Sc2CoPdC (P4/mmm, no. 123) by r²SCAN + spin-orbit coupling → anisotropy constant K 0.12 MJ/m³, magnetic anisotropy ΔE 0.055 meV per magnetic atom
RaPbSi2O6 (Cmcm, no. 63), at 300 kelvin by DFT (r2SCAN) → phonon thermal conductivity along the a axis 1.7 W m⁻¹ K⁻¹, phonon thermal conductivity parallel to c 2.6 W m⁻¹ K⁻¹